Within HSE06 ΔSCF on r2SCAN geometries, an In atom (neighbours O at 2.13, 2.16, 2.20, 2.25 and 2.28 Å; H at 1.78 Å; nearest metal In at 3.21 Å; 1.78 Å from the defect) at an O vacancy holding two H (charge 0; as two H on metals; the missing O was bonded to 3 In; nearest metals In at 2.1 Å, In at 2.2 Å, In at 2.2 Å, In at 3.0 Å and In at 3.4 Å) in amorphous mixed oxide of indium, gallium and zinc in the atomic proportions 4:1:1 (remark: not checked against measurements; a learned potential made the glass) is found to have a core-level In 3d binding-energy shift (relative to its element's mean in the defect-free film) of -0.13 eV.
Within r2SCAN ΔSCF, an In atom (with a share of the trapped electrons; neighbours O at 2.27, 2.31 and 2.37 Å; nearest metal Zn at 3.00 Å; 2.82 Å from the defect) at interstitial H (charge -1; as a hydroxyl; nearest metals Ga at 2.3 Å, Zn at 2.4 Å, Zn at 2.5 Å, Zn at 2.6 Å and In at 2.6 Å) in InGaZnO₄ (amorphous, quench rate = 3 K/ps) (remark: not checked against measurements; a learned potential made the glass; it may ionize in a larger cell; metals trap two of the electrons, and in HSE06 such forms are almost never as stable as charge +1; without the cell's charged background, about 0.2 eV higher per unit of positive charge) is found to have a core-level In 3d binding-energy shift (relative to its element's mean in the defect-free film) of -0.79 eV.
An In atom (neighbours O at 2.15, 2.18, 2.20 and 2.21 Å; H at 1.74 Å; nearest metal Zn at 3.00 Å; 1.74 Å from the defect) at an O vacancy holding two H (charge 0; as two H on metals; the missing O was bonded to 4 In; nearest metals In at 2.2 Å, In at 2.3 Å, In at 2.4 Å, In at 2.8 Å and Zn at 3.0 Å) in amorphous mixed oxide of indium, gallium and zinc in the atomic proportions 2:1:3 was studied in LAK ΔSCF on r2SCAN geometries (remark: not checked against measurements; a learned potential made the glass), where its core-level In 3d binding-energy shift (relative to its element's mean in the defect-free film) equals -0.01 eV.
Within LAK ΔSCF on r2SCAN geometries, an In atom (with a share of the trapped electrons; neighbours O at 2.09, 2.12, 2.27 and 2.38 Å; nearest metal In at 3.05 Å; 1.94 Å from the defect) at an O vacancy holding one H (charge -1; as H on metal; the missing O was bonded to 4 In; nearest metals In at 1.9 Å, In at 2.2 Å, In at 2.4 Å, In at 2.4 Å and In at 3.4 Å) in amorphous In₂O₃ (remark: not checked against measurements; a learned potential made the glass; it may ionize in a larger cell; metals trap two of the electrons, and in HSE06 such forms are almost never as stable as charge +1; includes a lasting rearrangement of the glass; without the cell's charged background, about 0.2 eV higher per unit of positive charge) is found to have a core-level In 3d binding-energy shift (relative to its element's mean in the defect-free film) of -0.81 eV.
An In atom (with a share of the trapped electrons; neighbours O at 2.16, 2.18, 2.31 and 2.57 Å; nearest metal Zn at 2.68 Å; 2.62 Å from the defect) at an O vacancy holding one H (charge -1; as H on metal; the missing O was bonded to 2 In and 2 Zn; nearest metals Zn at 1.8 Å, Zn at 1.9 Å, In at 2.1 Å, In at 2.6 Å and Zn at 3.7 Å) in amorphous mixed oxide of indium, gallium and zinc in the atomic proportions 3:1:1 was studied in r2SCAN ΔSCF (remark: not checked against measurements; a learned potential made the glass; it may ionize in a larger cell; metals trap two of the electrons, and in HSE06 such forms are almost never as stable as charge +1; without the cell's charged background, about 0.2 eV higher per unit of positive charge), where its core-level In 3d binding-energy shift (relative to its element's mean in the defect-free film) equals -0.69 eV.
Within r2SCAN ΔSCF, an In atom (with a share of the trapped electrons; neighbours O at 2.06, 2.09 and 2.15 Å; nearest metal In at 2.92 Å; 1.46 Å from the defect) at an O vacancy (charge 0; the missing O was bonded to 3 In and 1 Ga; nearest metals In at 1.5 Å, Ga at 1.8 Å, In at 2.3 Å, In at 2.4 Å and Zn at 3.0 Å) in amorphous mixed oxide of indium, gallium and zinc in the atomic proportions 3:1:2 (remark: not checked against measurements; a learned potential made the glass; it may ionize in a larger cell) is found to have a core-level In 3d binding-energy shift (relative to its element's mean in the defect-free film) of -0.20 eV.
An In atom (with a share of the trapped electrons; neighbours O at 2.16, 2.19, 2.27 and 2.32 Å; nearest metal In at 2.99 Å; 2.04 Å from the defect) at an O vacancy holding one H (charge -1; as H on metal; the missing O was bonded to 4 In; nearest metals In at 2.0 Å, In at 2.0 Å, In at 2.5 Å, In at 2.5 Å and Zn at 3.4 Å) in amorphous mixed oxide of indium, gallium and zinc in the atomic proportions 10:1:1 was studied in HSE06 ΔSCF on r2SCAN geometries (remark: not checked against measurements; a learned potential made the glass; it may ionize in a larger cell; metals trap two of the electrons, and in HSE06 such forms are almost never as stable as charge +1; without the cell's charged background, about 0.2 eV higher per unit of positive charge), where its core-level In 3d binding-energy shift (relative to its element's mean in the defect-free film) equals -0.65 eV.
Within r2SCAN ΔSCF, Al on Ga's site next to In on Ga's site in wurtzite GaN (space group P63mc) (charge 0, atom: In with 4 N at 2.11 Å, part of the defect) (remark: such values missed their lab check, which had only other elements) is found to have a core-level In 3d binding-energy shift (relative to In on Ga's site at charge 0) of 0.02 eV, an initial-state part of the In 3d shift (relative to In on Ga's site at charge 0) of 0.01 eV and a final-state (screening) part of the In 3d shift (relative to In on Ga's site at charge 0) of 0.01 eV.